{"formula": "chalcopyrite ZnSiP2 (110)", "case": "film 7.6 angstroms in thickness", "xc": "GGA-PBE", "remark": "doubtful: it includes the strain energy of another functional's geometry", "γ_surf [J/m²]": 0.8}
{"formula": "CoCu2", "sg": "I4/mmm", "case": "(001) surface, 5.5 Å film", "xc": "GGA-PBE", "remark": "doubtful: it includes the strain energy of another functional's geometry", "γ_surf [J/m²]": 1.5}